DFT results

At the r²SCAN level, a primary knock-on nitrogen atom in hexagonal GaN (P6₃mc) (WZ, PKA coordinated by 4 Ga, 192 atoms, 0 K, recoil ≈3° off a bond axis and away from that neighbor, 68° to a PKA→bonded neighbor vector, 107° to c, impact parameter b = 1.4 Å for N 4.3 Å downrange, single run, E_PKA = 17.2 eV) (remark: not checked against measurements) shows an energy stored in the relaxed damage of 8.15 eV.
According to HSE06 on r2SCAN geometries, a primary knock-on selenium atom in Se₂W (2H phase, W coordination 3, 150 atoms, 0 K, r2SCAN+rVV10 a and c, recoil ~3° from the direction of one bond, toward the neighbour, 3° from the nearest bond, polar angle 46° from c, impact parameter 0.1 Å relative to the W atom 2.5 Å ahead, one trajectory, recoil energy 35.7 eV) (remark: not checked against measurements) has an energy stored in the relaxed damage of 9.62 eV.
According to r²SCAN, a primary knock-on boron atom in cubic BN (F4̄3m) (184-atom simulation box at 0 K, one trajectory at recoil energy 35.7 eV, 4 bonded N neighbours, knock-on direction tilted approx. 3° from [100] and 53° from the direction towards one of them, B atom 3.6 Å forward along the recoil axis and 0.2 Å off it) (remark: not checked against measurements) has an energy stored in the relaxed damage of 15.49 eV.